When a Zn atom (bonded to 4 O; 2.00 Å from the defect) at an O vacancy (charge +2; the missing O was bonded to 2 In, 1 Ga and 1 Zn; nearest metals Zn at 2.0 Å, In at 2.2 Å, Ga at 2.3 Å, In at 2.6 Å and Zn at 3.1 Å) in amorphous In-Ga-Zn-O (In:Ga:Zn = 4:2:3) is calculated with LAK on r2SCAN geometries (remark: such values missed their lab check; a learned potential made the glass), the quadrupole coupling C_Q of ⁶⁷Zn is 18.8 MHz.
We ran LAK on r2SCAN geometries on a Zn atom (bonded to 4 O and 1 H; to 4 O without the defect; 1.81 Å from the defect) at interstitial H (charge -1; as H on metal; nearest metals Zn at 1.7 Å, Zn at 1.8 Å, In at 2.8 Å, Zn at 2.9 Å and Zn at 3.1 Å) in a-InZnO (In:Zn = 1:1) (remark: such values missed their lab check; a learned potential made the glass; usually not the lowest form at this charge) and found that its quadrupole coupling C_Q of ⁶⁷Zn is 22.6 MHz.
When a Zn atom (bonded to 4 O; 2.85 Å from the defect) at interstitial H (charge +1; as a hydroxyl; nearest metals Ga at 2.5 Å, Zn at 2.6 Å, In at 2.7 Å, Zn at 2.8 Å and In at 3.0 Å) in amorphous In-Ga-Zn oxide (In:Ga:Zn = 2:1:1) is calculated with LAK on r2SCAN geometries (remark: such values missed their lab check; a learned potential made the glass; includes a lasting rearrangement of the glass), the quadrupole coupling C_Q of ⁶⁷Zn is -37.0 MHz.
When a Zn atom (bonded to 3 O; to 4 O without the defect; 2.29 Å from the defect) at an O vacancy holding two H (charge +2; as one H on metal and a hydroxyl; the missing O was bonded to 1 Ga and 3 Zn; nearest metals Ga at 1.8 Å, Zn at 2.1 Å, Zn at 2.3 Å, Zn at 2.8 Å and Zn at 3.3 Å) in amorphous In-Ga-Zn-O (In:Ga:Zn = 1:3:6) is calculated with LAK on r2SCAN geometries (remark: such values missed their lab check; a learned potential made the glass; the structure isn't a minimum in HSE06), the quadrupole coupling C_Q of ⁶⁷Zn is 54.3 MHz.
We ran HSE06 on r2SCAN geometries on a Zn atom (bonded to 4 O; 3.88 Å from the defect) at interstitial H (charge -1; as H on metal; nearest metals Zn at 1.7 Å, In at 1.9 Å, Zn at 2.6 Å, Zn at 3.4 Å and Ga at 3.4 Å) in InGaZnO4 (amorphous) (remark: such values missed their lab check; a learned potential made the glass; usually not the lowest form at this charge) and found that its quadrupole coupling C_Q of ⁶⁷Zn is -9.8 MHz.
When a Zn atom (bonded to 4 O; 3.31 Å from the defect) at interstitial H (charge -1; as H on metal; nearest metals In at 1.8 Å, In at 2.5 Å, In at 2.9 Å, Zn at 3.3 Å and Zn at 3.5 Å) in amorphous In-Ga-Zn oxide (In:Ga:Zn = 4:1:1) is calculated with LAK on r2SCAN geometries (remark: such values missed their lab check; a learned potential made the glass; usually not the lowest form at this charge; includes a lasting rearrangement of the glass), the quadrupole coupling C_Q of ⁶⁷Zn is 33.1 MHz.
We ran LAK on r2SCAN geometries on a Zn atom (bonded to 5 O; to 4 O without the defect; 3.55 Å from the defect) at an O vacancy (charge +2; the missing O was bonded to 1 Ga and 3 Zn; nearest metals Zn at 2.3 Å, Zn at 2.4 Å, Ga at 2.7 Å, Zn at 2.7 Å and Zn at 3.2 Å) in amorphous Ga-Zn oxide (Ga:Zn = 1:5) (remark: such values missed their lab check; a learned potential made the glass; the sign means little, as η is near 1) and found that its quadrupole coupling C_Q of ⁶⁷Zn is 17.0 MHz.
We ran HSE06 on r2SCAN geometries on a Zn atom (bonded to 4 O; 3.52 Å from the defect) at an O vacancy (charge 0; the missing O was bonded to 3 Ga; nearest metals Ga at 1.4 Å, Ga at 1.5 Å, Ga at 2.1 Å, Ga at 3.2 Å and Ga at 3.3 Å) in a-GaZnO (Ga:Zn = 5:1) (remark: such values missed their lab check; a learned potential made the glass; the sign means little, as η is near 1) and found that its quadrupole coupling C_Q of ⁶⁷Zn is 21.2 MHz.
When a Zn atom (bonded to 4 O; 2.68 Å from the defect) at interstitial H (charge -1; as a hydroxyl; nearest metals Ga at 2.5 Å, Ga at 2.6 Å, Zn at 2.7 Å, Zn at 2.7 Å and Zn at 3.0 Å) in amorphous In-Ga-Zn-O (In:Ga:Zn = 2:1:2) is calculated with LAK on r2SCAN geometries (remark: such values missed their lab check; a learned potential made the glass; it may ionize in a larger cell; metals trap two of the electrons, and in HSE06 such forms are almost never as stable as charge +1; includes a lasting rearrangement of the glass), the quadrupole coupling C_Q of ⁶⁷Zn is 14.3 MHz.
When a Zn atom (bonded to 5 O at 1.94 to 2.13 Å) in amorphous In-Ga-Zn oxide (In:Ga:Zn = 1:2:1) (defect-free, quenched sample 2) is calculated with r²SCAN (remark: such values missed their lab check; a learned potential made the glass), the quadrupole coupling C_Q of ⁶⁷Zn is 22.4 MHz and the field-gradient asymmetry η is 0.54.
We ran LAK on r2SCAN geometries on a Zn atom (bonded to 4 O; 3.51 Å from the defect) at an O vacancy holding one H (charge -1; as H on metal; the missing O was bonded to 2 In, 1 Ga and 1 Zn; nearest metals In at 1.8 Å, In at 1.9 Å, In at 2.7 Å, In at 3.3 Å and Ga at 3.6 Å) in amorphous In-Ga-Zn-O (In:Ga:Zn = 5:1:3) (remark: such values missed their lab check; a learned potential made the glass; it may ionize in a larger cell; metals trap two of the electrons, and in HSE06 such forms are almost never as stable as charge +1) and found that its quadrupole coupling C_Q of ⁶⁷Zn is 11.9 MHz.
We ran HSE06 on r2SCAN geometries on a Zn atom (bonded to 4 O; 2.20 Å from the defect) at interstitial H (charge -1; as a hydroxyl; nearest metals Zn at 2.2 Å, Zn at 2.3 Å, In at 2.5 Å, Zn at 2.7 Å and Zn at 2.9 Å) in amorphous In-Ga-Zn-O (In:Ga:Zn = 1:1:4) (remark: such values missed their lab check; a learned potential made the glass; metals trap two of the electrons, and in HSE06 such forms are almost never as stable as charge +1; includes a lasting rearrangement of the glass) and found that its quadrupole coupling C_Q of ⁶⁷Zn is -23.4 MHz.
When a Zn atom (bonded to 4 O; 2.68 Å from the defect) at interstitial H (charge +1; as a hydroxyl; nearest metals Zn at 2.7 Å, In at 2.7 Å, In at 2.9 Å, Zn at 3.0 Å and In at 3.2 Å) in a-InZnO (In:Zn = 2:1) is calculated with HSE06 on r2SCAN geometries (remark: such values missed their lab check; a learned potential made the glass), the quadrupole coupling C_Q of ⁶⁷Zn is 29.2 MHz.
When a Zn atom (bonded to 4 O; 3.73 Å from the defect) at an O vacancy holding one H (charge -1; as H on metal; the missing O was bonded to 1 In, 1 Ga and 2 Zn; nearest metals Zn at 1.9 Å, Ga at 1.9 Å, Zn at 2.4 Å, In at 3.2 Å and Ga at 3.4 Å) in amorphous In-Ga-Zn-O (In:Ga:Zn = 3:1:2) is calculated with r²SCAN (remark: such values missed their lab check; a learned potential made the glass; it may ionize in a larger cell; metals trap two of the electrons, and in HSE06 such forms are almost never as stable as charge +1), the quadrupole coupling C_Q of ⁶⁷Zn is 17.1 MHz and the field-gradient asymmetry η is 0.53.
We ran r²SCAN on a Zn atom (bonded to 4 O; 3.89 Å from the defect) at an O vacancy holding one H (charge +1; as H on metal; the missing O was bonded to 4 Zn; nearest metals Zn at 2.0 Å, Zn at 2.1 Å, Zn at 2.2 Å, Zn at 2.6 Å and Zn at 3.6 Å) in a-InZnO (In:Zn = 1:5) (remark: such values missed their lab check; a learned potential made the glass; includes a lasting rearrangement of the glass) and found that its quadrupole coupling C_Q of ⁶⁷Zn is -23.8 MHz and its field-gradient asymmetry η is 0.12.
When a Zn atom (bonded to 4 O; 3.94 Å from the defect) at an O vacancy holding one H (charge -1; as H on metal; the missing O was bonded to 1 In and 3 Zn; nearest metals In at 1.4 Å, Zn at 1.8 Å, Zn at 2.1 Å, Zn at 2.7 Å and Zn at 3.3 Å) in amorphous In-Zn oxide (In:Zn = 1:3) is calculated with HSE06 on r2SCAN geometries (remark: such values missed their lab check; a learned potential made the glass; it may ionize in a larger cell; metals trap two of the electrons, and in HSE06 such forms are almost never as stable as charge +1), the quadrupole coupling C_Q of ⁶⁷Zn is 16.6 MHz.
When a Zn atom (bonded to 4 O; 2.60 Å from the defect) at interstitial H (charge +1; as a hydroxyl; nearest metals Ga at 2.4 Å, In at 2.5 Å, Ga at 2.5 Å, Zn at 2.6 Å and Ga at 2.9 Å) in amorphous In-Ga-Zn-O (In:Ga:Zn = 2:2:1) is calculated with LAK on r2SCAN geometries (remark: such values missed their lab check; a learned potential made the glass), the quadrupole coupling C_Q of ⁶⁷Zn is 15.2 MHz.
We ran HSE06 on r2SCAN geometries on a Zn atom (bonded to 5 O; 2.06 Å from the defect) at an O vacancy holding one H (charge -1; as H on metal; the missing O was bonded to 2 In and 2 Zn; nearest metals Ga at 1.6 Å, In at 1.6 Å, Zn at 2.1 Å, Ga at 3.2 Å and Zn at 3.4 Å) in amorphous In-Ga-Zn-O (In:Ga:Zn = 3:1:1) (remark: such values missed their lab check; a learned potential made the glass; it may ionize in a larger cell; metals trap two of the electrons, and in HSE06 such forms are almost never as stable as charge +1) and found that its quadrupole coupling C_Q of ⁶⁷Zn is -37.2 MHz.
We ran LAK on r2SCAN geometries on a Zn atom (bonded to 4 O at 1.92 to 2.06 Å) in amorphous In-Ga-Zn oxide (In:Ga:Zn = 1:3:2) (defect-free, quenched sample 4) (remark: such values missed their lab check; a learned potential made the glass) and found that its quadrupole coupling C_Q of ⁶⁷Zn is 11.0 MHz.
When a Zn atom (bonded to 5 O; to 4 O without the defect; 2.77 Å from the defect) at interstitial H (charge -1; as H on metal; nearest metals Zn at 1.6 Å, In at 2.0 Å, Zn at 2.3 Å, Zn at 2.8 Å and In at 3.3 Å) in a-InZnO (In:Zn = 1:2) is calculated with HSE06 on r2SCAN geometries (remark: such values missed their lab check; a learned potential made the glass; usually not the lowest form at this charge), the quadrupole coupling C_Q of ⁶⁷Zn is -24.4 MHz.
We ran LAK on r2SCAN geometries on a Zn atom (neighbours O at 1.95, 2.00 and 2.03 Å; H at 1.69 Å; nearest metal In at 2.85 Å; 1.69 Å from the defect) at interstitial H (charge -1; as H on metal; nearest metals Zn at 1.7 Å, In at 1.9 Å, Ga at 2.9 Å, Zn at 3.4 Å and Zn at 3.5 Å) in amorphous In-Ga-Zn-O (In:Ga:Zn = 1:1:2) (remark: such values missed their lab check; a learned potential made the glass; usually not the lowest form at this charge) and found that its quadrupole coupling C_Q of ⁶⁷Zn is 21.9 MHz and its field-gradient asymmetry η is 0.48.
When a Zn atom (bonded to 4 O; 2.50 Å from the defect) at interstitial H (charge +1; as a hydroxyl; nearest metals Ga at 2.4 Å, Zn at 2.5 Å, Zn at 2.5 Å, Ga at 2.7 Å and Ga at 2.8 Å) in a-GaZnO (Ga:Zn = 2:1) is calculated with HSE06 on r2SCAN geometries (remark: such values missed their lab check; a learned potential made the glass), the quadrupole coupling C_Q of ⁶⁷Zn is 21.4 MHz.
We ran HSE06 on r2SCAN geometries on a Zn atom (bonded to 5 O; 3.80 Å from the defect) at an O vacancy (charge +2; the missing O was bonded to 4 In; nearest metals In at 2.1 Å, In at 2.2 Å, In at 2.4 Å, In at 2.8 Å and In at 3.6 Å) in a-InZnO (In:Zn = 5:1) (remark: such values missed their lab check; a learned potential made the glass) and found that its quadrupole coupling C_Q of ⁶⁷Zn is 29.7 MHz.
We ran r²SCAN on a Zn atom (bonded to 4 O; 2.70 Å from the defect) at interstitial H (charge -1; as a hydroxyl; nearest metals Ga at 2.4 Å, Zn at 2.5 Å, Zn at 2.5 Å, In at 2.5 Å and Zn at 2.6 Å) in amorphous In-Ga-Zn oxide (In:Ga:Zn = 2:1:3) (remark: such values missed their lab check; a learned potential made the glass; it may ionize in a larger cell; metals trap two of the electrons, and in HSE06 such forms are almost never as stable as charge +1; includes a lasting rearrangement of the glass) and found that its quadrupole coupling C_Q of ⁶⁷Zn is 19.2 MHz and its field-gradient asymmetry η is 0.34.